Simulation summary

ordered Ta0.5Nb0.5Fe [#123]
functional: DFT (r2SCAN)
N(EF): 0.69 per eV per atom

TbFeGe2 [#11]
functional: DFT (r2SCAN)
N(EF): 0.48 per eV per atom

Ba2PtIn [#38]
functional: DFT (r2SCAN)
N(EF): 0.87 per eV per atom

Np2AuSb4 [#115]
functional: r2SCAN+rVV10
N(EF): 0.59 per eV per atom